DFT results

r2SCAN gives Ba<sub>2</sub>SrMnSO<sub>5</sub> [I4mm] (remark: doubtful: it includes the strain energy of another functional's geometry) a mixing energy relative to Ba<sub>2</sub>SrMnO<sub>6</sub> and Ba<sub>2</sub>SrMnS<sub>6</sub> in the Fm-3m structure of 2.545 meV atom⁻¹.